Simulation summary

wurtzite beryllium oxide, (V_O + V_O) complex, charge -2, atom: Be with 2 O at 1.76 Å and 4 Be at 2.10 to 2.26 Å, 1.2 Å from the defect by r2SCAN ΔSCF (remark: such values missed their lab check, which had only other elements) => Be 1s core-level binding energy shift from the defect-free crystal -3.81 eV
tetragonal (P42/nmc) Hf0.5Zr0.5O2 with Mg on 6.25% of the cation sites and Ta on 12.5% of the cation sites, stress-free, one quasi-random Hf13Zr13Ta4Mg2O64 cell by r2SCAN+rVV10 (remark: the tetragonal cell is distorted, and is tetragonal only on average) => CN_eff(Ta) 6.2, average bond length of Ta 2.021 Å, CN_eff(Hf) 6.3, average bond length of Hf 2.118 Å, CN_eff(Zr) 6.7, average bond length of Zr 2.148 Å
amorphous In-Ga-Zn-O (In:Ga:Zn = 2:1:1), In atom (neighbours O at 2.10, 2.19, 2.20, 2.21 and 2.28 Å; H at 2.01 Å; nearest metal Zn at 3.17 Å; 2.01 Å from the defect) at an O vacancy holding one H (charge 0; as H on metal; the missing O was bonded to 3 In and 1 Zn; nearest metals In at 2.0 Å, In at 2.1 Å, In at 2.4 Å, Zn at 2.5 Å and Zn at 3.5 Å) by DFT-r2SCAN (remark: not checked against measurements; a learned potential made the glass; it may ionize in a larger cell; this method's Ga and In couplings were 30 to 70% too small in two measured radicals; the isotropic part lacks core polarization; this form is never the stable one in HSE06) => Fermi contact term for ¹¹⁵In 647 MHz, ¹¹⁵In A-tensor principal value (smallest by absolute value) 622 MHz, ¹¹⁵In hyperfine coupling tensor principal component (intermediate in magnitude) 625 MHz, ¹¹⁵In hyperfine interaction along the principal axis of strongest coupling 695 MHz
alpha-alumina (space group R-3c), (Si_Al + Hf_Al) complex, charge -2, atom: Hf with 6 O at 1.98 to 2.24 Å, part of the defect by HSE06 ΔSCF on r2SCAN geometries (remark: such values missed their lab check, which had only other elements; the frozen core may make Hf's shifts 10 to 20% too large; less sure, as charge may have moved towards the hole) => Hf 4f core-level shift with respect to Hf_Al in the +1 charge state -3.00 eV
amorphous InZnO_x (In/Zn = 1/3), O atom (bonded to 1 In and 3 Zn; 2.85 Å from the defect) at an O vacancy (charge +2; the missing O was bonded to 1 In and 2 Zn; nearest metals Zn at 2.2 Å, In at 2.2 Å, Zn at 2.2 Å, Zn at 2.5 Å and Zn at 2.8 Å) by LAK on r2SCAN geometries (remark: such values missed their lab check; a learned potential made the glass) => ¹⁷O C_Q -1.74 MHz
a free-standing (101) film of 6 cation layers cut from tetragonal (P42/nmc) Hf0.5Zr0.5O2, indexed on a 3.6 × 3.6 × 5.2 Å cell, Hf and Zr in alternate planes, 1×2 cell, bare, doped with 2 La for Hf and 1 O vacancy per 90 Å² cell, dopants in the second cation layer at the face with the lower vacuum level before doping by PBEsol on r2SCAN+rVV10 geometries (remark: not checked against measurements) => La dopant formation energy with hexagonal La2O3 as source and monoclinic HfO2 as sink -0.525 eV per La, doping-induced change in the work function difference between faces (initially higher vacuum-level face minus initially lower) 0.77 eV
monoclinic Ni3Sn4 intermetallic (space group C2/m) by DFT-PBEsol (remark: not checked against measurements) => square of the intraband plasma energy, xx component along the a axis 18.6 eV², squared Drude plasma frequency in energy units, yy, along b 33.4 eV², ħ²ω_p,zz² 20.8 eV²
HfZrO4 (space group Pc), Sc on Hf's site next to Y on Zr's site, polar orthorhombic phase, Hf and Zr in alternate (001) planes, charge -1, spin 1/2, about C1 symmetry, nucleus: O with 1 Hf at 2.04 Å, 1 Sc at 2.16 Å and 1 Zr at 2.16 Å, 2.73 Å from the atom with the most spin by DFT-HSE06 (remark: this charge is never the stable one) => smallest-magnitude principal value of the ¹⁷O hyperfine tensor -0.14 MHz, ¹⁷O HFC principal value Aii (second largest in magnitude) -0.40 MHz, ¹⁷O HFC principal value Aii (greatest in magnitude) -22.4 MHz, core contribution to the ¹⁷O Fermi contact term 6.12 MHz
wurtzite cadmium selenide, Pb_Cd center by r2SCAN+rVV10 => QTAIM charge of the Pb atom with the defect in the +2 charge state 1.04 e, QTAIM charge of the Pb atom with the defect in the +1 charge state 0.97 e, QTAIM charge of the Pb atom with the defect in the 0 charge state 0.93 e
(101) α-cristobalite SiO2 bearing 4.9 NH2 groups per nm², etch step (*O)Si(OH)3 + H2O(g) → *OH + Si(OH)4(g) (H2O breaking the last Si-O back bond; once the site has reacted with 2 H2O), computational cell spanning 1.63 nm² in the surface plane by RPBE//r2SCAN+rVV10 (remark: not checked against measurements; the surface is metastable, as it has a lower form) => reactant adsorption energy (negative if bound) -0.18 eV, overall reaction energy (isolated reactants to isolated products) 0.03 eV, energy change on forming the adsorbed products from the separated reactants -0.31 eV, energy required to desorb the volatile reaction product 0.35 eV
reaction Al(C2H5)3* → Al(C2H5)2* + C2H5* on Al/Ni-terminated NiAl(110) precovered with 2.4 dmap per nm², 1.64 nm² cell, dmap: 1-dimethylamino-2-propoxide by harmonic transition-state theory on r2SCAN+rVV10//rev-vdW-DF2 (remark: the same calculation in rev-vdW-DF2 missed its lab check on clean surfaces' barriers; the layer has a lower arrangement that the search missed; the saddle has no imaginary mode on a rigid slab; any barrier to entering the layer is left out; may be too fast, as any rise to the separated fragments isn't counted) => common logarithm of the reaction probability per surface collision from the gas phase at 300 °C, layer blocking not included -9.4
bare CoSi2(111), ending in a Si-Co-Si trilayer, ordered monolayer of the amine C10H6F17N (R-NH2 → RNH2*, R = 1H,1H,2H,2H-perfluorodecyl), 2-molecule cell, 3.28 molecules/nm² by optB88-vdW on rev-vdW-DF2 geometries (remark: this kind of calculation missed its lab check; such changes were mostly too negative; noisy by about 0.05 eV) => work function shift relative to the uncoated surface -1.85 eV